1. lattice diffusion of Hf in Ir: r²SCAN (remark: this method missed its lab check) energy penalty for substitutional occupancy by Hf relative to its most stable state there 0.00 eV, excess energy of the Hf_Ir–V_Ir defect complex over the most favorable Hf state there 1.50 eV